Calculated properties

cubic InAs (indium arsenide) (space group F-43m), uniaxial tension along [100] superimposed on a constant hydrostatic pressure of 8 GPa, other stress components relaxed, stress and strain relative to the hydrostatic state | r²SCAN (remark: on a k-mesh that may miss the band edges; past the first instability in r2SCAN) | calculated band gap (at 32.5% tensile strain) 0.00 eV
tetragonal TiO<sub>2</sub> (titanium dioxide) (space group I4<sub>1</sub>/amd), anatase, shearing (011) planes in the [100] direction, other stresses allowed to relax | HSE06 on r2SCAN geometries (remark: on a coarse k-mesh that may miss the band edges) | band gap (at r2SCAN's highest stress) 3.67 eV